## Ba3OS2 in P-3m1, uniaxially strained by +2.4% along [1-100], zero transverse strain
r2SCAN results
computed VBM–CBM gap: 2.47 eV

## Pb3Zn2S3Te2 in R3m
HSE06 results
formation enthalpy: -0.44 eV atom⁻¹